First-principles data

Calculations on weissbergite (TlSbS2) [P-1] (r2SCAN+rVV10 optimized structure) with r2SCAN+rVV10 with independent particles and G0W0's gap, at 589 nm yield a refractive index of 3.40 and a linear birefringence of 0.670.
With DFT-r2SCAN, we obtain for X2-Y2SiO5 [C2/c] (on the r2SCAN+D4 structure) (remark: of the electrons alone, at long wavelengths) a refractive index of 1.82 and a linear birefringence of 0.0281. As measured, Y2SiO5 (C2/c) has a refractive index of 1.8 (monoclinic C, single crystal).
With DFT-r2SCAN, we obtain for Ba2TbNbO6 [I4/m] (r2SCAN-D4 optimized structure) (remark: of the electrons alone, at long wavelengths) a refractive index of 2.11 and a linear birefringence of 0.0145.
Calculations on antifluorite Mg2Ge [Fm-3m] with PBE+D3 (remark: of the electrons alone, at long wavelengths) yield a refractive index of 3.98 and a linear birefringence of 0.000. In experiments on Mg2Ge (Fm-3m), the refractive index is 3.73.
With DFT-HSE06, we obtain for SrGa2S4 [Fddd] (remark: of the electrons alone, at long wavelengths) a refractive index of 2.16 and a linear birefringence of 0.207.
With DFT-HSE06, we obtain for Ba3NiTa2O9 [P-3m1] (geometry optimized with r2SCAN) (remark: on the structure from r²SCAN, of the electrons alone, at long wavelengths) a refractive index of 2.08 and a linear birefringence of 0.0144.
With r2SCAN with independent particles and HSE06's gap, at 589 nm, we obtain for diamond cubic Si [Fd-3m] (geometry optimized with r2SCAN) a refractive index of 3.62 and a linear birefringence of 0.000. When it is measured, the refractive index is 3.42 (infrared).
Calculations on fluorite-type SrCl2 [Fm-3m] (r2SCAN+rVV10 optimized structure) with r2SCAN+rVV10 with independent particles and HSE06's gap, at long wavelengths yield a refractive index of 1.69 and a linear birefringence of 0.000. Experimentally, SrCl2 (Fm-3m) has a refractive index of 1.65 (at 589 nm).
With DFT-r2SCAN, we obtain for tetragonal KN3 [I4/mcm] (remark: of the electrons alone, at long wavelengths) a refractive index of 1.57 and a linear birefringence of 0.222. Experimentally, it has a size of the birefringence of 0.14 (at 589 nm, approximate value).
Calculations on zinc-blende AlP [F-43m] with DFT-r2SCAN (remark: of the electrons alone, at long wavelengths) yield a refractive index of 2.71 and a linear birefringence of 0.000. As measured, it has a refractive index of 3.1 (zincblende).
With revPBE+D3, we obtain for KVO3 [Pbcm] (remark: of the electrons alone, at long wavelengths) a refractive index of 1.80 and a linear birefringence of 0.159. As measured, KVO3 (Pbcm) has a refractive index of 1.901 (at 589 nm, greatest principal value) and a size of the birefringence of 0.142.
Calculations on zincochromite (ZnCr2O4) with DFT-HSE06 (remark: of the electrons alone, at long wavelengths) yield a refractive index of 2.09 and a linear birefringence of 0.000.
Calculations on BeAl2O4 [Pnma] with DFT-HSE06 (remark: of the electrons alone, at long wavelengths) yield a refractive index of 1.72 and a linear birefringence of 0.00524. As measured, it has a refractive index of 1.748 (chrysoberyl, natural mineral) and a size of the birefringence of 0.009 (chrysoberyl, single crystal, at 589 nm).
With revPBE, we obtain for Ag6Mo10O33 [P-1] (remark: it relaxed far from the starting structure; of the electrons alone, at long wavelengths) a refractive index of 1.84 and a linear birefringence of 0.173.
With revPBE, we obtain for Li2MoO4 [R-3] (remark: of the electrons alone, at long wavelengths) a refractive index of 1.65 and a linear birefringence of 0.00776.
Calculations on C-type Sc2O3 with revPBE (remark: of the electrons alone, at long wavelengths) yield a refractive index of 2.14 and a linear birefringence of 0.000. As measured, it has a refractive index of 1.994 (at 589 nm).